Simulation summary

Task: estimate the HSE06 result for TlInCd2F4Cl2 (I4mm) (at p = 1 GPa).
Answer: calculated electronic band gap 2.46 eV